DFT results

A Ni dopant on a Fe site (site 2 of 2) in Mn3Fe4 (R3) (sublattice concentration 1/20) was studied in PET-OMat-S (machine-learned potential), where its substitutional energy equals 0.21 eV.
Within DFT (PBEsol), Al2SiTe (I-42d) is found to have a Debye temperature (elastic) of 330.6 K.
Within PBEsol+DMFT, the (111) surface of Co6BSn2 (Fm-3m) (8.6 Å film) is found to have a largest paramagnetic-state d-shell local moment at long times of 0.740 Bohr magnetons, an instantaneous d-shell moment (maximum over sites) of 1.546 Bohr magnetons and a ratio of the quasiparticle effective mass to the band mass of 2.081.
The (100) face of MgCo2B2 (I4/mmm) (film thickness 5.1 Å) was studied in SCAN+rVV10, where its DOS within ~0.2 eV of EF equals 0.416 states/eV per atom.
CsCaSbCl6 (P312) was studied in DFT (r2SCAN), where its formation energy equals -1.89 eV per atom.
Ti4Nb3 (P21/m) was studied in DFT (r2SCAN), where its DOS within ~0.4 eV of EF equals 1.448 states/eV per atom.
The (100) face of Pt5Al (C2/m) (film thickness 17.2 Å) was studied in r²SCAN+SOC, where its DOS within ~0.2 eV of EF equals 0.734 states/eV per atom.
Within hybrid DFT (HSE06), the (010) face of CdHg2Te3 (Cc) (film thickness 6.9 Å) is found to have a computed direct band gap of 1.618 eV.
Within rVV10, a neutral H interstitial in Ge2OF4 (Cc) (28-atom cell) (remark: doubtful: the result may have an error that comes from the set-up or the analysis) is found to have a maximum site-projected spin moment of 0.164 Bohr magnetons.
Within DFT (r2SCAN), LaIrPtSi2 (P4/nmm) is found to have a DOS within ~0.2 eV of EF of 0.299 states/eV per atom.
In substituting for Sn (next to 3 S and 3 Te) in SnGe2STe2 (Pm) (1 in 4) was studied in DFT (r2SCAN), where its a equals 7.589 Å, its lattice parameter b equals 4.098 Å, its c-axis length equals 10.79 Å, its doped-site bond distance d_avg, averaged over the 6 nearest neighbours equals 3.183 Å and its relative change in volume per atom equals -2.074 %.
Within hybrid DFT (HSE06), a (11-20) surface slab of Sc4InAl (about 7 Å thick, with gallium in place of the outermost aluminum) (remark: doubtful: this k-mesh is coarse for a metal) is found to have a work function Φ of 3.89 eV.